Computed values

bare α-Al2O3(0001), reaction GaEt3 → GaEt2* + Et* (dissociative adsorption), A_cell = 1.37 nm²; r2SCAN+rVV10 (remark: this method missed its lab check on barriers; no saddle was found; the barrier from the intact adsorbed state is unknown); energy barrier from the path's initial state: 0.00 eV
GaAs, B_Ga–V_Ga, charge -2, spin 1/2, about Cs symmetry, nucleus: B with 4 As at 2.13 to 2.16 Å, part of the defect, 2.13 Å from the atom with the most spin; r2SCAN on HSE06 geometries (remark: in a test radical the isotropic part was over 25% off the all-electron value); isotropic ¹¹B hyperfine coupling constant: -6.79 MHz; ¹¹B anisotropic hyperfine constant b (A∥ = a + 2b): 1.22 MHz
near-interface Ga dangling bond (N3 backbonds) + NH₂, Si₃N₄ on polar Al₀.₂₅Ga₀.₇₅N, in Al₀.₂₅Ga₀.₇₅N, 0.6 Å from the metal-polar Al₀.₂₅Ga₀.₇₅N(0001)/Si₃N₄ interface (no. 1); HISS (remark: one site in one model; the site was built around H, so may be tight; a lower structure may be missing; the passivant also bonds to other atoms; its depth differs with its charge; not checked against measurements); passivation reaction energy (exothermic negative), exchanging atoms with N₂ and H₂ gas molecules, Fermi level at mid-gap of Al₀.₂₅Ga₀.₇₅N: -2.32 eV; passivation energy ΔE_pass with NH₃ as precursor and 1/2 H₂ as by-product (negative = exothermic), EF at midgap of Al₀.₂₅Ga₀.₇₅N: -1.09 eV
hydroxylated (0001) surface of hexagonal La₂O₃ with 10.0 OH groups per nm², O atom (bonded to C; accepting 3 H bonds from O) of intact adsorbed hexafluoroacetylacetone (enol), adsorbed at a surface density of 0.83 × 10¹⁴ per cm²; r2SCAN ΔSCF on r2SCAN+rVV10 geometries (remark: its lab check passed, but had no case like this; one of several forms of this termination; the surface is metastable, as it has a lower form; a bond of the surface opens; a little less sure, as it converged slowly); O 1s binding energy (referenced to the vacuum level of the adsorbate-free surface, calibrated to one measured line): 534.68 eV
NbN (P6̄m2), vacancy-mediated migration of Re, substitutional on the Nb site, paired with V_Nb; RPBE on r2SCAN geometries (remark: not checked against measurements; activation energies built on it missed their lab check); Em along [001]: 2.99 eV; Em (3D), upper bound: 3.11 eV; highest saddle-point energy for solute jumps, relative to the most stable solute–vacancy pair: 1.35 eV
α-cristobalite SiO₂(101) surface with 4.9 single silanol groups per nm², band of the bend of OH bonded to Si (the lower in wavenumber of 2 such; one mode per cell) at the reacting site after the step O-H* + SiMe2(NMe2)2 → O-SiMe2(NMe2)* + HNMe2, 1.6 nm² per periodic cell; r2SCAN+rVV10 (remark: such values missed their lab check in r2SCAN+rVV10; the product may have lower forms); vibrational frequency in the harmonic approximation: 1045 1/cm; harmonic wavenumber with deuterium substituted for hydrogen: 795 1/cm
non-crystalline Ga-Zn oxide of metal composition Ga:Zn = 1:2, O atom (bonded to 1 Ga and 2 Zn; 3.83 Å from the defect) at interstitial H (charge -1; as a hydroxyl; nearest metals Ga at 2.4 Å, Ga at 2.5 Å, Zn at 2.8 Å, Ga at 2.8 Å and Zn at 3.3 Å); HSE06 on r2SCAN geometries (remark: such values missed their lab check; a learned potential made the glass; it may ionize in a larger cell; metals trap two of the electrons, and in HSE06 such forms are almost never as stable as charge +1; includes a lasting rearrangement of the glass); C_Q (e²qQ/h) of ¹⁷O: 5.68 MHz
single P adatom on bare Ti-terminated TiN(111); RPBE (remark: not checked against measurements; the slab's magnetism may be an artefact); adatom adsorption energy E_ads (gas-phase atom as zero, negative if bound): -5.268 eV
wurtzite ZnO (P63mc), In on Zn's site next to a vacancy of Zn, in its lowest form at each charge; HSEsol (remark: not checked against measurements); trap level Et − Ev (-/0): 0.74 eV; pressure coefficient of ε(0/-1) − EV: -13 meV/GPa; pressure coefficient of EC − ε(0/-1): 28 meV/GPa
Hf(NMe2)4 adsorbed on AlN(10-10), with one NH2 on each top Al and one H on each top N, undissociated, 1.08 molecules/nm²; HSE06-D3//r2SCAN+rVV10 (remark: not checked against measurements); adsorbate binding energy Eb (more negative = stronger binding): -1.14 eV
ZnGaInO₄ (P2/m), F_O–Li_Zn, with an ordered cation distribution, O site with local environment 3 In + 1 Zn, mean neighbour distance 2.12 Å, net spin moment 1 μB when the charge is +1 and 0 μB when it is 0, in a metastable geometry when it is +1; HISS + one-dimensional multiphonon theory with HSE06 coupling (remark: from an extrapolated curve; such values missed their lab check badly, and real capture can be far faster); direct multiphonon hole capture cross-section at 300 K, charge state 0: 2.6e-15 cm²
β-Ga₂O₃ (C2/m), Na_Ga defect, Ga site surrounded by 6 O atoms averaging 2.00 Å away, m_tot(q = -1) = 1 μB, m_tot(q = -2) = 0 μB; HSE06 hybrid DFT (remark: the host also self-traps holes; such energies were too low in their lab check); Eem for hole capture at q = -2 (vertical, if radiative): 0.49 eV; vertical optical ionization energy, hole to the valence band, initial charge state -1: 2.72 eV
HfF4(100) with one added HfF4 unit, reaction Hf* + 4 F* + 3 HI(g) → HfFI3(g) + 3 HF(g) at the added Hf atom (originally bonded to 6 F), 1.52 nm² cell; rev-vdW-DF2//r2SCAN+rVV10 (remark: r2SCAN+rVV10 missed its lab check on which materials etch); net reaction energy per atom removed: 2.47 eV
a single Bi adatom on monolayer 1T-PtSe2; r2SCAN+rVV10 (remark: this method missed its lab check on metal adatoms); adatom adsorption energy E_ads (gas-phase atom as zero, negative if bound): -0.622 eV
pristine Mo(110), O atom (bonded to C and Ti, and to Mo of the surface; one of 4 alike) of intact adsorbed Ti(OMe)4, adsorbed at a surface density of 0.89 × 10¹⁴ per cm²; RPBE ΔSCF on r2SCAN+rVV10 geometries (remark: not checked against measurements); core-level O 1s binding-energy shift (relative to O bonded to C and Ti in gaseous Ti(OMe)4, after adding the adsorbate-free surface's work function): -0.81 eV
2 Ti_Mg + 4 Li_Mg in 16-formula-unit rock-salt MgO, lowest-energy arrangement among those sampled, no residual stress, space group C2/m, pseudocubic axes a ≤ b ≤ c, single domain, 0 K, constant-strain conditions; DFT-LDA (remark: the same calculation in r2SCAN+rVV10 missed its lab check; r2SCAN+rVV10 misses the rise in permittivity seen in real (Be,Mg)O films); isotropic average of the static dielectric tensor: 14.5; static dielectric tensor component εaa: 14.1; static dielectric tensor component εbb: 14.1; static permittivity εc: 15.3
Ir(111) with 8.8 F per nm² on its terrace, etch step *IrF5 + *F → IrF6(g) (the Ir is an adatom, and takes F from the terrace), 1.02 nm² cell; rev-vdW-DF2//r2SCAN+rVV10 (remark: not checked against measurements; a lower path may exist; a structure isn't fully relaxed; its electronic state is in doubt; the path was followed in a higher electronic state); activation energy Ea: 1.45 eV; reverse barrier from the adsorbed products: 0.87 eV
non-crystalline In-Zn oxide of metal composition In:Zn = 1:5, Zn atom (neighbours O at 1.94, 1.97 and 1.97 Å; H at 1.69 Å; nearest metal Zn at 2.90 Å; 1.69 Å from the defect) at two interstitial H from a split H2 (charge 0; as one H on metal and a hydroxyl; the metals nearest to either H are Zn at 1.7 Å, Zn at 1.7 Å, Zn at 2.3 Å, Zn at 2.4 Å and Zn at 2.6 Å); LAK ΔSCF on r2SCAN geometries (remark: not checked against measurements; a learned potential made the glass); Zn 2p chemical shift in binding energy, referenced to the average of all Zn sites in the defect-free film: 0.08 eV
Pt (Fm3̄m), freestanding 0.68 nm thick membrane with (111) surface orientation, made, 3-atomic-layer slab, ordered N adsorption on the top side at a coverage of 7.5 × 10¹⁴ atoms/cm²; RPBE on rescaled PBEsol geometries; DOS(EF) normalised by the number of atoms in the conductor: 1.41 states/(eV atom)
monoclinic ZrO₂, Cl_O–Si_Zr, C1-symmetric defect at the 3-fold O site, q = -1; RPBE at r2SCAN's lattice; mean Si–O distance (defect Si to 2 O neighbours): 1.709 Å
dissociation of adsorbed SiH₃CH₃ into adsorbed SiH₂CH₃ and H on the Br-covered, Si-terminated TaSi₂(101̄2) surface (7.9 Br nm⁻²), slab cell with a surface area of 1.53 nm²; harmonic transition-state theory on RPBE//rev-vdW-DF2 (remark: the surface itself rearranges; the layer rearranges into a higher form than its reference, and a lower one may exist; the layer has a lower arrangement that the search missed; may include a further rebuilding of the surface; only an estimate, as no saddle converged); log10 of the backward rate constant in site⁻¹ s⁻¹ at 300 °C and unit coverages: 5.8
reaction Rh(MeCp)(chd)* → Rh(MeCp)* + chd* on Rh(111) precovered with 10.2 H per nm², 1.57 nm² cell, chd: 1,3-cyclohexadiene; harmonic transition-state theory on rev-vdW-DF2 (remark: this method missed its lab check on clean surfaces' barriers; the saddle is mainly another motion than the bond's breaking; may be too fast, as any rise to the separated fragments isn't counted); log10 k_fwd (s⁻¹) at 200 °C: -1.5; log10 k_fwd (s⁻¹) at 300 °C: 0.9; log10 k_fwd (s⁻¹) at 400 °C: 2.7
Ti₅Si₃ (P6₃/mcm), vacancy-mediated migration of vanadium, at a Ti lattice site with a paired Ti vacancy, rich limits bounded by the pure elements or by spontaneously forming vacancies, no competing compounds included; r2SCAN meta-GGA (remark: this method missed its lab check; diffusion in real samples may be far faster); diffusion activation energy at the equilibrium vacancy concentration under Ti-rich conditions: 6.02 eV; diffusion activation energy at the equilibrium vacancy concentration under Si-rich conditions: 4.71 eV
Si₂CN₄ (Aea2), Mo_C defect; G0W0@r2SCAN + r2SCAN relaxation energies (remark: less sure for a partly filled d or f shell; a charge may not be stable; an unsure finite-size correction; the carriers may be the host's own; the host's gap may be too narrow; not converged with the cell's size; not checked against measurements); trap level Et − Ev (4-/3-): 6.48 eV
HfN (Fm3̄m), Cl bound to the N vacancy, Cl with 6 Hf and 12 N neighbors; RPBE on rescaled r2SCAN geometries (remark: not checked against measurements; the small cell strains the interstitial, raising its energy); vacancy trapping energy of interstitial chlorine neglecting zero-point energy (positive when trapping is favorable): 4.83 eV; Cl–vacancy binding energy (relative to interstitial Cl, positive for attraction, with r2SCAN ZPE correction): 4.83 eV
homogeneous gas reaction in which CrO₂Cl₂ and SiH₂Cl₂ swap ligands to yield CrH(O)₂Cl and SiHCl₃; ωB97X-D3(BJ); length of the reacting Cr–Cl bond in the first reactant: 2.11 Å; Mayer bond order (MBO) of the reactive Cr–Cl bond in the first reactant: 1.05; Hirshfeld partial charge on the Cr atom of the first reactant: 0.70 e; d(Si–H) of the reacting bond in the second reactant: 1.47 Å; MBO(Si–H) for the reacting bond in the second reactant: 0.94; Hirshfeld partial charge on the Si atom of the second reactant: 0.35 e
O_ad on the (101̄1) face of Ru, O coverage 10.6 atoms/nm² (7 per cell), most weakly bound adatom at its most stable site, the rest staying adsorbed; rev-vdW-DF2; h_O above the clean-surface top atomic plane: 1.03 Å; nearest O–Ru separation: 2.04 Å; distance from O to its nearest O neighbor in the adlayer: 2.96 Å; q_Bader(O): -0.79 e
Co(CO)₃(NO)(g) + 2 SiH₂Cl₂(g) = CoSi₂(s) + 3 CO(g) + NO(g) + 4 HCl(g); ωB97M(2) with measured sublimation enthalpies and rev-vdW-DF2's formation energy of the solid (remark: the same calculation in ωB97M-V missed its lab check); reaction enthalpy ΔH at T = 298 K: 5.63 eV
OH-covered amorphous HfO₂ (6.7 nm⁻²) whose OH was then replaced by F at 5.0 nm⁻², recoil ejection of HfF from the surface, E_kick = 26.71 eV away from the surface along its normal, on HfF as a whole incl. bridging ligands, single run, 5 Hf-O and 1 F-Hf anchoring bonds, Hf 4.36 Å below the topmost atom, 1.19 nm² cell, 0 K, fragment tracked as kicked atoms with attached ligands, dissociated ones removed; r2SCAN molecular dynamics (remark: may be off, as the trajectory didn't conserve energy well; a learned potential made the glass); Δz_frag at t = 241.3 fs: 6.51 Å; Δz_frag at t = 280 fs: 7.00 Å; Δz_frag at t = 322 fs: 7.51 Å; Δz_frag at t = 364 fs: 8.01 Å; Δz_frag at t = 410.5 fs: 8.51 Å
Ge on Si's site near the interface of HfO2/SiO2 on Si(001), 1.2 Å into the amorphous SiO2 from interface 2, the first interface of SiO2 with HfO2, at a site bonded to 4 O; TASK (remark: one site in one model; includes a wider rearrangement of the stack; the same calculation in HSE06 missed its lab check); effective correlation energy U (negative for negative-U behavior), charge state -1: -1.29 eV
(110) surface of NiF₂, ligand transfer F* + AlCl(CH3)2 → Cl* + AlF(CH3)2, which hands Cl to a top Ni atom (originally bonded to 5 F), 1.20 nm² slab cell; r2SCAN+rVV10 (remark: the ligand ends on another atom); Cl-Ni distance of the target bond in the product: 3.65 Å
non-crystalline In-Ga oxide of metal composition In:Ga = 1:2, O atom (bonded to 1 In and 2 Ga; 3.17 Å from the defect) at an O vacancy (charge +2; the missing O was bonded to 1 In and 2 Ga; nearest metals Ga at 2.1 Å, In at 2.1 Å, Ga at 2.2 Å, Ga at 2.6 Å and Ga at 3.4 Å); r2SCAN meta-GGA (remark: not checked against measurements; a learned potential made the glass; without the cell's charged background, about 0.2 eV higher per unit of positive charge; with the core hole its sign may differ); initial-state contribution to the O 1s binding energy shift from the average over O atoms in the defect-free film: 0.01 eV; O 1s BE shift (initial state only, same atom, defective minus pristine): 0.12 eV